Compound  Space group  System  Functional  Result
Na2Mn2PAs  P4mm  spins alternating (001) planes  revPBE  magnetic moment per atom 0.0 Bohr magnetons per atom
tetragonal RuNiAl2  P4/mmm, #123  -  DFT (PBE)  lowest zone-centre optic mode frequency (negative when imaginary) 158.7 cm-1
orthorhombic BeCd2ZnSe4  Pmm2, #25  -  DFT (PBEsol)  mass per unit volume 5.417 g cm⁻³; average nearest-neighbour interatomic distance 2.393 Å; a-axis lattice constant 4.010 Å; b 8.024 Å; c-axis length 5.859 Å; mean Zn-site bond distance (CN = 4) 2.456 Å
orthorhombic IrWO5  Amm2, #38  under biaxial strain of +1.6% in the (001) plane, other dimensions fixed  r2SCAN meta-GGA  electronic density of states near the Fermi level (within about 0.2 eV) 0.262 states/eV per atom; strain energy 12.38 meV atom⁻¹; average in-plane normal stress (+ tensile, − compressive) 9.410 GPa